Computed values

With r2SCAN on HSE06 geometries, we obtain for N on O's site next to N on O's site in InGaZnO4 [P2/m] (Ga and Zn ordered in rows, charge +2, spin 1, on the O site with 2 Ga and 2 Zn at a mean 1.99 Å and the O site with 3 In and 1 Zn at a mean 2.12 Å, about C1 symmetry, nucleus: O with 2 Ga at 1.90 to 1.96 Å and 2 Zn at 2.02 to 2.10 Å, 3.64 Å from the atom with the most spin) (remark: the ground state is unsure; in a test radical the isotropic part was over 25% off the all-electron value) an isotropic ¹⁷O hyperfine constant A_iso of -7.30 MHz and an axial component of the ¹⁷O hyperfine tensor, (A∥ − A_iso)/2 of -1.60 MHz.
Calculations on the germanium-magnesium pair (Ge(Al)–Mg(Al)) in alpha-aluminum oxide (charge -1, spin 1/2, about C3 symmetry, nucleus: O with 4 Al at 1.83 to 2.00 Å, 4.22 Å from the atom with the most spin, mean of 3 alike) with DD-PBE0 on HSE06 geometries (remark: this charge is never the stable one) yield an isotropic ¹⁷O hyperfine constant A_iso of -6.03 MHz, an axial component of the ¹⁷O hyperfine tensor, (A∥ − A_iso)/2 of -0.79 MHz, a ¹⁷O quadrupolar coupling constant CQ of 2.19 MHz and a net unpaired spin inside the atomic Voronoi polyhedron of 0.005 electrons.
Calculations on an iridium-for-zirconium substitution (Ir(Zr)) in monoclinic zirconium dioxide [P21/c] (charge 0, spin 1/2, about C1 symmetry, nucleus: O with 1 Ir at 2.12 Å and 3 Zr at 2.18 to 2.41 Å, 2.12 Å from the atom with the most spin) with r2SCAN on HSE06 geometries (remark: in a test radical the isotropic part was over 25% off the all-electron value) yield an isotropic ¹⁷O hyperfine constant A_iso of -6.97 MHz and an axial component of the ¹⁷O hyperfine tensor, (A∥ − A_iso)/2 of -4.47 MHz.
With DD-PBE0 on HSE06 geometries, we obtain for a titanium-for-magnesium substitution (Ti(Mg)) in magnesium oxide (MgO) [Fm-3m] (charge +1, spin 1/2, about D4h symmetry, nucleus: O with 1 Ti at 2.09 Å and 5 Mg at 2.12 to 2.14 Å, 2.09 Å from the atom with the most spin, mean of 4 alike) an isotropic ¹⁷O hyperfine constant A_iso of 0.64 MHz, an axial component of the ¹⁷O hyperfine tensor, (A∥ − A_iso)/2 of -3.91 MHz, a ¹⁷O quadrupolar coupling constant CQ of 0.79 MHz and a net unpaired spin inside the atomic Voronoi polyhedron of 0.027 electrons.
With DD-PBE0 on HSE06 geometries, we obtain for the vacancy-vacancy pair (V(O)–V(O)) in beta-gallium(III) oxide [C2/m] (charge +1, spin 1/2, on the O site with 3 Ga at a mean 1.91 Å and the O site with 3 Ga at a mean 1.87 Å, about C1 symmetry, nucleus: O with 3 Ga at 1.85 to 1.95 Å, 1.9 Å from the atom with the most spin) (remark: this charge is never the stable one) an isotropic ¹⁷O hyperfine constant A_iso of -23.0 MHz, an axial component of the ¹⁷O hyperfine tensor, (A∥ − A_iso)/2 of -6.17 MHz, a ¹⁷O quadrupolar coupling constant CQ of 6.87 MHz and a net unpaired spin inside the atomic Voronoi polyhedron of 0.038 electrons.
With r2SCAN on HSE06 geometries, we obtain for the carbon-tungsten pair (C(O)–W(Hf)) in ordered Hf0.5Zr0.5O2 [Pc] (polar orthorhombic phase, Hf and Zr in alternate (001) planes, charge +1, spin 1/2, on the O site with 2 Hf and 1 Zr at a mean 2.11 Å, about C1 symmetry, nucleus: O with 2 Hf at 2.03 to 2.17 Å and 1 Zr at 2.15 Å, 2.7 Å from the atom with the most spin) (remark: this charge is never the stable one; in a test radical the isotropic part was over 25% off the all-electron value) an isotropic ¹⁷O hyperfine constant A_iso of -11.0 MHz and an axial component of the ¹⁷O hyperfine tensor, (A∥ − A_iso)/2 of -4.22 MHz.
With DD-PBE0 on HSE06 geometries, we obtain for the nitrogen-vacancy pair (N(O)–V(Y)) in cubic yttria [Ia-3] (charge 0, spin 1, on the Y site with 6 O at a mean 2.28 Å, about C1 symmetry, nucleus: O with 4 Y at 2.29 to 2.31 Å, 3.71 Å from the atom with the most spin) an isotropic ¹⁷O hyperfine constant A_iso of -0.65 MHz, an axial component of the ¹⁷O hyperfine tensor, (A∥ − A_iso)/2 of -0.53 MHz and a net unpaired spin inside the atomic Voronoi polyhedron of 0.004 electrons.
With PBEsol on HSE06 geometries, we obtain for the aluminum-vacancy pair (Al(Si)–V(O)) in zircon (ZrSiO4) (charge +2, spin 1/2, about C1 symmetry, nucleus: O with 1 Si at 1.62 Å and 2 Zr at 2.14 to 2.28 Å, 2.61 Å from the atom with the most spin) an isotropic ¹⁷O hyperfine constant A_iso of -8.60 MHz, an axial component of the ¹⁷O hyperfine tensor, (A∥ − A_iso)/2 of -8.74 MHz, a ¹⁷O quadrupolar coupling constant CQ of 2.49 MHz and a net unpaired spin inside the atomic Voronoi polyhedron of 0.052 electrons.
With r2SCAN on HSE06 geometries, we obtain for the sulfur-oxygen pair (S(O)–O(i)) in α-quartz silica (charge -1, spin 1/2, about C1 symmetry, nucleus: O with 2 Si at 1.60 to 1.64 Å, 3.03 Å from the atom with the most spin) (remark: this charge is never the stable one; in a test radical the isotropic part was over 25% off the all-electron value) an isotropic ¹⁷O hyperfine constant A_iso of -2.51 MHz and an axial component of the ¹⁷O hyperfine tensor, (A∥ − A_iso)/2 of -1.65 MHz.
With HSE06 hybrid DFT, we obtain for the silicon-lithium pair (Si(Hf)–Li(i)) in monoclinic hafnia (charge 0, spin 1/2, about C1 symmetry, nucleus: O with 1 Li at 1.90 Å and 3 Hf at 2.12 to 2.21 Å, 2.73 Å from the atom with the most spin) (remark: this charge is never the stable one) an isotropic ¹⁷O hyperfine constant A_iso of -20.3 MHz, an axial component of the ¹⁷O hyperfine tensor, (A∥ − A_iso)/2 of -4.54 MHz, a ¹⁷O quadrupolar coupling constant CQ of 1.05 MHz, a quadrupole asymmetry parameter of 0.29, a net unpaired spin inside the atomic Voronoi polyhedron of 0.034 electrons and a s contribution to the site's PAW-sphere spin magnetisation of 0.002 electrons.
With HSE06 hybrid DFT, we obtain for vanadium (V, which isn't a vacancy) on Ti's site in rutile TiO2 [P42/mnm] (charge -1, spin 1, about D2h symmetry, nucleus: O with 2 Ti at 1.89 to 1.92 Å and 1 V at 2.01 Å, 2.01 Å from the atom with the most spin, mean of 4 alike) an isotropic ¹⁷O hyperfine constant A_iso of 3.22 MHz, an axial component of the ¹⁷O hyperfine tensor, (A∥ − A_iso)/2 of -0.94 MHz, a ¹⁷O quadrupolar coupling constant CQ of 1.67 MHz, a quadrupole asymmetry parameter of 0.85, a net unpaired spin inside the atomic Voronoi polyhedron of 0.019 electrons and a s contribution to the site's PAW-sphere spin magnetisation of -0.001 electrons.
With PBEsol on HSE06 geometries, we obtain for the yttrium-vacancy pair (Y(Hf)–V(O)) in zircon-type hafnium silicate (charge 0, spin 1/2, about Cs symmetry, nucleus: O with 1 Si at 1.62 Å, 1 Hf at 2.11 Å and 1 Y at 2.33 Å, 3.5 Å from the atom with the most spin, mean of 2 alike) (remark: this charge is never the stable one) an isotropic ¹⁷O hyperfine constant A_iso of -3.64 MHz, an axial component of the ¹⁷O hyperfine tensor, (A∥ − A_iso)/2 of -1.88 MHz, a ¹⁷O quadrupolar coupling constant CQ of -2.97 MHz and a net unpaired spin inside the atomic Voronoi polyhedron of 0.020 electrons.
Calculations on Br on O's site in bixbyite In2O3 [Ia-3] (charge +2, spin 1/2, about C1 symmetry, nucleus: O with 4 In at 2.27 to 2.54 Å and 1 Br at 2.36 Å, with the most spin) with r2SCAN on HSE06 geometries (remark: in a test radical the isotropic part was over 25% off the all-electron value) yield an isotropic ¹⁷O hyperfine constant A_iso of -95.1 MHz and an axial component of the ¹⁷O hyperfine tensor, (A∥ − A_iso)/2 of -91.0 MHz.
Calculations on Fe on La's site in hexagonal La2O3 [P-3m1] (charge +3, spin 2, about C1 symmetry, nucleus: O with 1 Fe at 1.73 Å and 3 La at 2.65 to 2.79 Å, 1.73 Å from the atom with the most spin) with r2SCAN on HSE06 geometries (remark: this charge is never the stable one; a lower, rearranged state exists; in a test radical the isotropic part was over 25% off the all-electron value) yield an isotropic ¹⁷O hyperfine constant A_iso of -12.0 MHz and an axial component of the ¹⁷O hyperfine tensor, (A∥ − A_iso)/2 of -5.02 MHz.
With HSE06 hybrid DFT, we obtain for the fluorine-hafnium pair (F(O)–Hf(Ge)) in quartz-type germania (charge 0, spin 1/2, about C1 symmetry, nucleus: O with 2 Ge at 1.74 to 1.77 Å, 1.77 Å from the atom with the most spin, the higher in isotropic coupling's size of 2 such) (remark: this charge is never the stable one) an isotropic ¹⁷O hyperfine constant A_iso of -67.3 MHz, an axial component of the ¹⁷O hyperfine tensor, (A∥ − A_iso)/2 of -23.3 MHz, a ¹⁷O quadrupolar coupling constant CQ of -6.71 MHz, a quadrupole asymmetry parameter of 0.75, a net unpaired spin inside the atomic Voronoi polyhedron of 0.136 electrons and a s contribution to the site's PAW-sphere spin magnetisation of 0.008 electrons.
With PBEsol on HSE06 geometries, we obtain for the copper-sodium pair (Cu(Zn)–Na(Zn)) in zincite (zinc oxide) (charge 0, spin 1, about Cs symmetry, nucleus: O with 1 Cu at 1.84 Å, 2 Zn at 1.97 Å and 1 Na at 2.25 Å, 1.84 Å from the atom with the most spin) an isotropic ¹⁷O hyperfine constant A_iso of -12.5 MHz, an axial component of the ¹⁷O hyperfine tensor, (A∥ − A_iso)/2 of -14.7 MHz and a net unpaired spin inside the atomic Voronoi polyhedron of 0.254 electrons.
Calculations on the indium-indium pair (In(Sn)–In(Sn)) in tetragonal rutile tin dioxide (charge +1, spin 3/2, about C1 symmetry, nucleus: O with 2 Sn at 2.16 to 2.18 Å and 1 In at 2.30 Å, 3.37 Å from the atom with the most spin) with PBEsol on HSE06 geometries (remark: a lower, rearranged state exists; a state with opposed spins is lower; the ground state is unsure; not a gapped ground state in this method) yield an isotropic ¹⁷O hyperfine constant A_iso of -6.37 MHz, an axial component of the ¹⁷O hyperfine tensor, (A∥ − A_iso)/2 of -25.0 MHz, a ¹⁷O quadrupolar coupling constant CQ of -4.76 MHz and a net unpaired spin inside the atomic Voronoi polyhedron of 0.526 electrons.